We ran r2SCAN+rVV10 on the reaction Mg-O-H* + ZrCl4 → Mg-O-ZrCl3* + HCl (next cycle's ligand exchange; following O-H* + MgCp2 → O-Mg(C5H5)* + CpH and then O-Mg(C5H5)* + H2O → O-Mg(OH)* + CpH; the grafted Mg is bonded to two O and one OH of the surface) on α-cristobalite SiO2(101) surface with 4.9 single silanol groups/nm² (cell area 1.63 nm²) (remark: the reference surface relaxed to a lower form; the starting fragment isn't quite the equation's; the surface rearranged as it relaxed) and found that its change in the cell's outward dipole (after the step, with any gaseous product gone, from the surface before the step) is -1.47 e Å. When a bilayer of GaSe-type Ga2SSe (Se-Ga-Ga-S from the bottom) on GaSe-type Ga2SSe (S-Ga-Ga-Se from the bottom) sliding from AbbA BccB to AbbA CaaC stacking (sites lettered from the bottom, anions in capitals) is calculated with LDA (remark: the same calculation in r2SCAN+rVV10 missed its lab check), the width of a shear domain wall (Frenkel-Kontorova model) is 4.50 nm. We ran HSE06 ΔSCF on r2SCAN+rVV10 geometries on a C atom (bonded to 3 H and N; one of 4 alike) of intact adsorbed Mo(NtBu)2(NMe2)2 on amorphous Al2O3 with a surface OH density of 7.2 nm⁻² (0.45 nm⁻² coverage) (remark: its lab check passed, but had no case like this; one small patch, and a learned potential made the glass; the surface is metastable, as it has a lower form; at best metastable, as a reacted form is lower; a bond of the surface opens) and found that its core-level C 1s binding energy (from the vacuum level of the adsorbate-free surface, calibrated to one measured line) is 290.73 eV. We ran RPBE on r2SCAN geometries on dissolved Y in Ru2Al3 (I4/mmm) (rich limits set by the pure elements or spontaneous vacancies, ignoring other compounds) (remark: the same calculation in r2SCAN missed its lab check; this route is in doubt) and found that its equilibrium activation energy of diffusion by Ru vacancies, from its most stable site (Ru-rich) is 6.88 eV, its equilibrium activation energy of diffusion by Al vacancies, from its most stable site (Ru-rich) is 3.01 eV, its equilibrium activation energy of diffusion by Ru vacancies, from its most stable site (Al-rich) is 2.89 eV and its equilibrium activation energy of diffusion by Al vacancies, from its most stable site (Al-rich) is 4.63 eV.